Bi3SbO7 (P-1) was studied in r²SCAN, where its formation energy equals -1.4 eV/atom. Within HSE, Zn2HgMgS4 (I-4, No. 82) is found to have a formation energy of -0.9 eV/atom. Within GGA-PBEsol, Pt3Bi4Te2 (P21) is found to have a formation energy of -0.3 eV/atom. Al20ScGd11O48 (F222, No. 22) was studied in r²SCAN, where its formation energy equals -3.5 eV/atom. Within HSE, NbMg2N3 (C2/c, No. 15) is found to have a formation energy of -1.1 eV/atom. Zn2PtO4 (Imma) was studied in r²SCAN, where its formation energy equals -1.2 eV/atom. Lu7Pt3 (P63mc) was studied in r²SCAN, where its formation energy equals -0.9 eV/atom. Co3TlS3 (R-3, No. 148) (spin-restricted) was studied in r²SCAN, where its formation energy equals -0.3 eV/atom. Within r2SCANh, Mg16TiGe7Si8N32 (Cm) is found to have a formation energy of -1.1 eV/atom. Al2BaTe4 (Cccm, No. 66) was studied in HSE06+D3, where its formation energy equals -1.0 eV/atom. In36OsTe18Se17 (P3m1) was studied in r2SCAN+rVV10, where its formation energy equals -0.5 eV/atom. Within r²SCAN, aluminum orthotantalate (AlTaO4) (Cmmm, No. 65) is found to have a formation energy of -3.2 eV/atom. Au3Mg2Y (P-3m1, No. 164) was studied in r²SCAN, where its formation energy equals -0.7 eV/atom. Within r2SCAN+rVV10, AlBeTa4 (I422, No. 97) is found to have a formation energy of -0.2 eV/atom. Y3MgIn2 (P-3m1) was studied in r2SCAN+rVV10, where its formation energy equals -0.5 eV/atom. MgY4S2 (Cmcm, No. 63) was studied in r2SCAN+rVV10, where its formation energy equals -1.3 eV/atom. Within HSE, In3SbO7 (Pnma) (no spin) is found to have a formation energy of -1.5 eV/atom. Fe9CeSi4 (I4/mcm, No. 140) was studied in r²SCAN, where its formation energy equals -0.3 eV/atom. Ni3Ca2O8 (C2/m, No. 12) was studied in r2SCAN+U, where its formation energy equals -1.6 eV/atom. Within r²SCAN, TiZr2N2 (C2/m, No. 12) is found to have a formation energy of -1.6 eV/atom. Within r²SCAN, Al2Cr5C3 (R-3m, No. 166) is found to have a formation energy of -0.1 eV/atom. Within r²SCAN, Ta4WGeB2 (I4/mcm) is found to have a formation energy of -0.7 eV/atom. Ti27BC27 (P3m1, No. 156) (spin-restricted) was studied in r²SCAN, where its formation energy equals -0.9 eV/atom. Hf4BN2 (C2/m, No. 12) was studied in r²SCAN, where its formation energy equals -1.4 eV/atom. Within r²SCAN, chalcopyrite copper gallium ditelluride (I-42d, No. 122) is found to have a formation energy of -0.3 eV/atom. Experiment gives it a formation enthalpy of -168.2 kJ/mol, or -0.4358 eV/atom. Within r²SCAN, PtTi3N (R-3c, No. 167) is found to have a formation energy of -1.4 eV/atom. Within r²SCAN, La2HfN3 (Immm) is found to have a formation energy of -1.5 eV/atom. Y5Si2B8 (P4/mbm, No. 127) was studied in r²SCAN, where its formation energy equals -0.7 eV/atom. Within r2SCAN+rVV10, Nb4CoTe4 (Pbam, No. 55) is found to have a formation energy of -0.5 eV/atom. Within r2SCAN+rVV10, Sn8Te7Se (R3m, No. 160) is found to have a formation energy of -0.3 eV/atom. YRu4Sn6 (I-42m) was studied in r²SCAN, where its formation energy equals -0.3 eV/atom. Within r2SCAN0, WZr15Ca16O48 (P-1, No. 2) is found to have a formation energy of -3.6 eV/atom.